Simulation summary

Within B2GP-PLYP-D3(BJ)//ωB97X-D3(BJ), the H-loss channel forming GaI⁻ in DEA to gaseous GaHI (remark: not checked against measurements) is found to have a thermochemical threshold at 0 K of 0.53 eV. V_Ga-mediated Ge_Ga diffusion in zinc-blende gallium(III) phosphide (F-43m) (path: the lowest for long-range travel, charge -2) was studied in HSE (remark: not checked against measurements), where its lowest principal component of the activation elastic dipole tensor, transition state minus the orientation average of the ground state (positive if the crystal expands) equals -4.4 eV, its middle eigenvalue of ΔP = P_saddle − ⟨P_ground state⟩, with ⟨ ⟩ the average over orientations (positive for lattice expansion) equals -1.9 eV and its largest principal value of the saddle-point elastic dipole tensor relative to the orientationally averaged ground-state dipole tensor (positive for lattice expansion) equals 5.8 eV. solid Sn(StBu)4 (molecular crystal, space group P-421c, Z = 2 in the primitive cell) was studied in r2SCAN+rVV10//rev-vdW-DF2 (remark: the same calculation in rev-vdW-DF2 missed its lab check on differences between like compounds; melting and decomposition are ignored), where its log10(p_vap/Pa) at 25 °C equals -5.8, its log10(p_vap/Pa) at 150 °C equals 1.1, its log10(p_vap/Pa) at 200 °C equals 2.8, its log10(p_vap/Pa) at 250 °C equals 4.2 and its temperature for a sublimation pressure of 1 Torr equals 452 K. SiClOCH(CH3)2* dissociation into SiOCH(CH3)2* and Cl* on the Si-terminated C49-TiSi2(021) surface (a < c < b) was studied in rev-vdW-DF2 (remark: this method missed its lab check; the surface itself rearranges; the barrier may be too low, as DFT didn't follow the whole path), where its E_a from the adsorbed reactant equals 0.26 eV. O vacancy (V_O) in an MIM stack of amorphous Al2O3 with TaN(001) electrodes, 4.8 more O atoms/nm² (3-fold Al-coordinated site in a-Al2O3, 4.1 Å from the electrode's outermost plane at interface 1, 8.0×10¹³ cm⁻²) was studied in HSE (remark: one site in one model; includes a wider rearrangement of the stack; only its sign was checked against measurements), where its ΔSBH for electrons (positive = increase in effective work function) equals -0.06 eV. Within r2SCAN+rVV10, o-HfO2 (Pca2₁, polar) ((111)-oriented film, ε = -2% (biaxial), monodomain, x1 along the long cell axis, x3 along P referenced to fluorite) is found to have a clamped-ion e33 of 0.63 C/m², an ionic contribution to the piezoelectric coefficient e33 of -2.38 C/m² and a frozen-ion elastic constant C33 of 478 GPa. Within r2SCAN+rVV10, (2,4-dimethylpentadienyl)(ethylcyclopentadienyl)ruthenium adsorbed on a full inhibitor layer of (dimethylamino)trimethylsilane (bound by SiMe3(NMe2) + H* → SiC3H9* + C2H7N; 2.8 per nm²), less one molecule per cell, on OH-terminated amorphous SiO2 (4.1 OH nm⁻²) (cell footprint 1.45 nm²) (remark: not checked against measurements; one patch of a glass that a learned potential made; the slab has a lower form) is found to have a non-dissociative adsorption energy (negative if bound) of -0.78 eV. A self-supporting film (orientation (100), thickness 1.79 nm) of orthorhombic nickel monosilicide (Pnma) (28-atomic-layer slab, Si-terminated on both sides, unrelaxed spacing of 0.87 Å to the subsurface Ni layer) was studied in PBEsol on rescaled r2SCAN geometries (remark: not checked against measurements), where its energy ΔE above the bulk crystalline phase (T = 0 K) equals 0.202 eV/atom and its (E − E_bulk)/A at 0 K (A the nominal surface area) equals 2.45 J/m². Within ωB97M-V//ωB97X-D3(BJ), gaseous MoCp(OH)2⁻ (triplet, anion of: (cyclopentadienyl)dihydroxomolybdenum) is found to have a singlet–triplet electronic energy gap (E_S − E_T) of 0.17 eV. Within HSE, V_O with added H near the a-HfO2/a-InGaZn4O7 interface (a-InGaZn4O7 side of interface 2, d = 0.9 Å) (remark: one site in one model; the passivant doesn't stay bonded at the defect; a nearby site is lower; a lower state of another sort isn't counted; includes a wider rearrangement of the stack; not checked against measurements) is found to have an E_B, positive when bound, relative to interstitial H 5.8 Å deep in amorphous InGaZn4O7, E_F = E_CBM of amorphous InGaZn4O7 of 0.99 eV. A N atom occupying an As lattice site paired with a vacancy on the Ga sublattice in ZB gallium(III) arsenide (charge -1, spin 1, about Cs symmetry, nucleus: N with 3 Ga at 1.92 Å, part of the defect, 4.34 Å from the atom with the most spin) was studied in r2SCAN on HSE06 geometries, where its ¹⁴N nuclear quadrupole coupling constant equals -3.27 MHz and its atomic spin population (Voronoi partitioning) equals 0.028 electrons. Within transition-state theory with Eckart tunneling on PW6B95-D3(BJ)//ωB97X-D3(BJ), the gas-phase protolysis HfI4 + HCl → HfClI3 + HI (remark: the same calculation in ωB97M-V missed its lab check on rates) is found to have a common logarithm of the high-pressure limiting rate coefficient in cm³ molecule⁻¹ s⁻¹ at 100 °C of -15.8, a common logarithm of the high-pressure limiting rate coefficient in cm³ molecule⁻¹ s⁻¹ at 200 °C of -15.1, a common logarithm of the high-pressure limiting rate coefficient in cm³ molecule⁻¹ s⁻¹ at 300 °C of -14.5 and a common logarithm of the high-pressure limiting rate coefficient in cm³ molecule⁻¹ s⁻¹ at 400 °C of -14.1. gaseous dmp (name: 3-dimethylaminopropyl radical) was studied in B2GP-PLYP-D3(BJ)//ωB97X-D3(BJ) (remark: not checked against measurements), where its IP_vert equals 8.06 eV, its AIE (cation rearranges) equals 4.91 eV and its VDE of the anion equals 0.39 eV. Within r2SCAN ΔSCF on HSE06 geometries, a Si atom (bonded to 4 C at 1.83 to 1.88 Å; 2.6 Å from the defect's centre; 5.1 Å into the 4H-SiC from the interface) at interstitial C (charge +1; spin moment 1 μB; 7.3 Å into the 4H-SiC from the interface) in a stack of 4H-SiC(11-20)/SiO2 interface structure (remark: atoms' shifts narrowly missed their lab check; one small model of the interface; the mean of any spin-split line; the frozen core made Si's shifts 12% too large in test molecules) is found to have a Si 2p binding energy minus its average over interior sites of the 4H-SiC without the defect of 0.42 eV. Within LAK + Landauer transport, Cl-decorated Σ5 (210)[001] symmetric tilt GB in face-centred cubic Rh (on Rh sites, solute coverage 1.24 atoms/nm²) (remark: the same calculation in r2SCAN missed its lab check on pure metals' clean boundaries; may not be converged) is found to have a change in specific resistance relative to the clean grain boundary of 0.077 fΩ m², a resistance–area product (RA) of 0.379 fΩ m², a mean probability of electron backscattering at the interface of 47.3 % and a G/A (Landauer) of 1.249 ×10¹⁵ S/m². Within harmonic transition-state theory on r2SCAN+rVV10//rev-vdW-DF2, the reaction Mo((CH3)3CN)2(N(CH3)2)2* → Mo((CH3)3CN)(N(CH3)2)2* + (CH3)3CN* on Si-terminated tetragonal MoSi2(112) precovered with 15.7 Si per nm² (1.65 nm² of surface per periodic cell) (remark: the same calculation in rev-vdW-DF2 missed its lab check on clean surfaces' barriers; the surface itself rearranges; the layer rearranges into a lower form than its reference; the search may have missed a lower arrangement of the layer; the layer is metastable; only an estimate, as no saddle converged; may be too fast, as any rise to the separated fragments isn't counted) is found to have a log10 of the forward rate constant in s⁻¹ at 200 °C of -4.9, a log10 of the forward rate constant in s⁻¹ at 300 °C of -2.0, a log10 of the forward rate constant in s⁻¹ at 400 °C of 0.1 and a base-10 logarithm of the reactive sticking coefficient at 300 °C of 0.0. An O atom (bonded to 2 In and 2 Ga; 2.76 Å from the defect) at an O vacancy holding one H (charge +1; as H on metal; the missing O was bonded to 1 In and 2 Ga; nearest metals Ga at 1.8 Å, In at 2.0 Å, Ga at 2.7 Å, Ga at 3.0 Å and In at 3.2 Å) in a-In-Ga-O (cation ratio In:Ga = 1:1) was studied in HSE06 on r2SCAN geometries (remark: such values missed their lab check; a learned potential made the glass), where its oxygen-17 quadrupolar coupling C_Q equals -2.96 MHz. A substitutional Sn impurity paired with interstitial F in c-elemental silicon (charge 0, spin 1/2, about Cs symmetry, nucleus: F with 1 Si at 1.66 Å and 1 Sn at 2.20 Å, part of the defect, 2.2 Å from the atom with the most spin) was studied in r2SCAN on HSE06 geometries (remark: this charge is never the stable one; probably depends on the cell's size; in a test radical the isotropic part was over 25% off the all-electron value), where its a_iso(¹⁹F) equals 198 MHz and its ¹⁹F dipolar hyperfine coupling T (A∥ = A_iso + 2T) equals 5.05 MHz. Within B2GP-PLYP-D3(BJ)//ωB97X-D3(BJ), gaseous GeMe2(NMe2) (name: (dimethylamido)dimethylgermanium) (remark: not checked against measurements) is found to have an IP_vert of 6.53 eV, a first adiabatic ionization energy of 5.63 eV, an EA_v of 0.55 eV, an adiabatic electron affinity (AEA) of 1.24 eV and a VDE of the anion of 2.05 eV. Within r2SCAN+rVV10, wurtzite AlN co-doped with 2.08% C and 2.08% O on the anion sublattice (Al48CN46O periodic cell, no epitaxial constraint, relaxed lattice) is found to have a mean net Bader charge of Al of 2.50 e, a mean net Bader charge of N of -2.50 e, a mean net Bader charge of C of -3.16 e and a mean net Bader charge of O of -1.76 e. Within HSE06 on r2SCAN geometries, a Ga atom (neighbours O at 1.85, 1.89 and 1.98 Å; nearest metal Ga at 3.14 Å; 2.42 Å from the defect) with the most spin in its sphere at an O vacancy holding one H (charge 0; as H on metal; the missing O was bonded to 3 Ga; nearest metals Ga at 2.2 Å, Ga at 2.4 Å, Ga at 2.6 Å, Ga at 3.1 Å and Ga at 3.3 Å) in amorphous Ga2O3 (remark: a learned potential made the glass; this form is never the stable one in HSE06) is found to have a local s spin magnetization inside the PAW sphere of 0.237 electrons, an atomic p spin population (PAW sphere) of 0.142 electrons and a d-projected spin population within the atomic PAW sphere of 0.001 electrons. Within r2SCAN-D4//ωB97X-D3(BJ), the gas-phase dissociative electron attachment e⁻ + Hf(vinyl)Cl3 → HfCl3 + C2H3⁻ (remark: not checked against measurements) is found to have a thermochemical threshold at 0 K of 3.07 eV. Within harmonic transition-state theory on optB88-vdW//rev-vdW-DF2, the HfSi(210) surface step from HfCl2* + H* to HfCl* + HCl* (reaction on the Si-terminated slab, bulk cell b < c < a) (remark: the same calculation in rev-vdW-DF2 missed its lab check on barriers; freeing the products takes more than this barrier; the saddle is mainly another motion than the bond's breaking; a reactant or product has no intact minimum) is found to have a log10 of the site-normalized forward rate constant in s⁻¹ at unit coverages, 200 °C of -14.9, a log10 of the site-normalized forward rate constant in s⁻¹ at unit coverages, 300 °C of -9.7 and a log10 of the site-normalized forward rate constant in s⁻¹ at unit coverages, 400 °C of -6.1. An O atom (bonded to 3 In and 1 Zn at 1.95 to 2.24 Å) in amorphous In-Ga-Zn-O (In:Ga:Zn = 2:2:1) (sample 3, generated by quenching, no defect introduced) was studied in HSE06 on r2SCAN geometries (remark: such values missed their lab check; a learned potential made the glass), where its oxygen-17 quadrupolar coupling C_Q equals -1.98 MHz. Within PBE0-D3(BJ)//ωB97X-D3(BJ), the gas-phase dissociative ionization e⁻ + RhCp(CO)(PF3) → RhCp(PF3)⁺ + CO + 2 e⁻ (remark: not checked against measurements) is found to have a thermochemical threshold at 0 K of 9.27 eV. Within r2SCAN+rVV10, a shorted PbTiO3 FeCAP (P4mm phase, (001) orientation) with RuO2-terminated SrRuO3(001) on both sides (17 cation planes thick, ending in PbO, cubic perovskite SrRuO3 strained to fit the film, abrupt single-domain model, with Sr in place of all the outermost cations at its top interface, polarized toward the top interface, at the interface that the polarization points toward) (remark: not checked against measurements) is found to have an interfacial O–Ru contact density (O in the film, Ru in the electrode) of 6.6 per nm², a shortest contact distance between film O and electrode Ru atoms of 2.07 Å, an average contact length d_avg from oxygen in the film to ruthenium in the electrode of 2.07 Å, an interfacial Sr–O contact density (Sr in the film, O in the electrode) of 26.6 per nm², a shortest contact distance between film Sr and electrode O atoms of 2.61 Å and an average contact length d_avg from strontium in the film to oxygen in the electrode of 2.61 Å. Within RPBE//rev-vdW-DF2, the reaction CHCHCHCHC* → CHCHC* + C2H2* on Mo(321) is found to have an E_a from the adsorbed reactant of 0.73 eV. the gas-phase dissociative ionization e⁻ + TiMe3 → TiMe2 + CH3⁺ + 2 e⁻ was studied in ωB97M-V//ωB97X-D3(BJ) (remark: not checked against measurements), where its thermochemical threshold at 0 K equals 12.46 eV. Within r2SCAN+rVV10, a free-standing (-101) film of 8 cation layers cut from monoclinic (P21/c) ZrO2 (with 3 × (O replaced by 2 F) on each face per 35 Å² cell) (remark: not checked against measurements) is found to have a surface stress f along the 5.23 Å cell axis (f > 0 for tension) of -1.13 N/m, a surface stress in the in-plane direction orthogonal to the 5.23 Å edge of the surface cell (positive values tensile) of -1.02 N/m and a magnitude of the surface shear stress along the 5.23 Å cell edge of 0.01 N/m. Within LDA on r2SCAN+rVV10 geometries, a shorted metal-ferroelectric-metal structure of Pca2_1 Hf0.5Zr0.5O2(111) with Ru(0001) as top and bottom electrodes (d = 6 cation planes, ordered cation sublattice, hcp Ru strained to be commensurate with the film, one domain, abrupt junctions, P referred to cubic fluorite, added F to outermost cation ratio of 1/2 at the top junction, P↓ (away from the top)) (remark: the same calculation in HSE06 missed its lab check) is found to have an electron SBH at the interface on the tail side of the polarization vector of 1.47 eV, an electron barrier height for polarization directed toward the interface of 1.71 eV, a hole Schottky barrier height with polarization pointing away from the interface of 2.52 eV and a Schottky barrier for holes Φ_Bp (P toward the contact) of 2.27 eV. tetragonal Ni2CaGe2 (I4/mmm) was studied in HSE (remark: not checked against measurements; this method has a lower state, which isn't used), where its ballistic-limit conductance per cross-sectional area, current crossing the (001) plane equals 0.672 ×10¹⁵ S/m², its ballistic-limit conductance per cross-sectional area, current crossing the (100) plane equals 0.800 ×10¹⁵ S/m², its ballistic-limit conductance per cross-sectional area, current crossing the (110) plane equals 0.774 ×10¹⁵ S/m², its ballistic-limit conductance per cross-sectional area, current crossing the (101) plane equals 0.806 ×10¹⁵ S/m², its ballistic-limit conductance per cross-sectional area, current crossing the (111) plane equals 0.783 ×10¹⁵ S/m² and its mean ballistic G/A, averaged over all planes equals 0.775 ×10¹⁵ S/m². Within HISS, oxygen vacancy with incorporated hydrogen near the interface of amorphous SiO2 on amorphous InGaZnO4, model 2 (a-InGaZnO4 side of interface 2, d = 6.4 Å) (remark: one site in one model; includes a wider rearrangement of the stack; a lower structure may be missing; the passivant doesn't stay bonded at the defect; not checked against measurements) is found to have a ΔE of the passivation reaction with H2 molecules as reference, E_F = midgap of a-InGaZnO4 (ΔE < 0 exothermic) of -1.95 eV.